- zinc-blende HgSe (F-43m), Tl substituting for Hg, 1 in 16: DFT-HSE06 (remark: doubtful: it includes the strain energy of another functional's geometry) substitution energy 0.42 eV
- Mn2FeAl3 (P4/mmm), Ga substituting for Al (13-fold site), 1 in 12: DFT-r2SCAN substitution energy 0.41 eV
- Cu3AsTe4 (I-42m), Bi substituting for As, 1 in 4: DFT-PBEsol substitution energy -0.10 eV
- Ni-In compound Ni₂In₃ (P-3m1), vanadium atom occupying a Ni lattice site, 1-in-12 replacement: SevenNet-0 (machine-learned potential) substitution energy 1.18 eV